First-principles data

Within HSE06 on r2SCAN geometries, an In atom (bonded to 4 O and 1 H; to 5 O without the defect; 2.13 Å from the defect) at an O vacancy holding two H (charge 0; as two H on metals; the missing O was bonded to 3 In and 1 Zn; nearest metals Zn at 1.9 Å, In at 2.2 Å, In at 2.2 Å, In at 2.3 Å and Ga at 3.1 Å) in non-crystalline InGaZnO4 formed by cooling at 3 kelvin per picosecond (remark: such values missed their lab check, which had only other elements; a learned potential made the glass) is found to have a C_Q(¹¹⁵In) of 192 MHz.